DFT results

Calculations on C on N's site next to Mg on Al's site in wurtzite AlN (P63mc) (charge -1, spin 1/2, about C3v symmetry) with r²SCAN on HSE06 geometries yield a total net spin on aluminum atoms of 0.04 electrons, a total net spin on carbon atoms of 0.67 electrons, a total net spin on magnesium atoms of 0.08 electrons and a total net spin on nitrogen atoms of 0.21 electrons.

Calculations on the Mg_Al–C_Al center in α-Al2O3 (R-3c, #167) (defect charge -1, electron spin 1/2, point symmetry ~C1) with HSE06 hybrid DFT yield a total net spin on aluminum atoms of 0.04 electrons, a total net spin on carbon atoms of 0.71 electrons, a total net spin on magnesium atoms of 0.00 electrons and a total net spin on oxygen atoms of 0.24 electrons.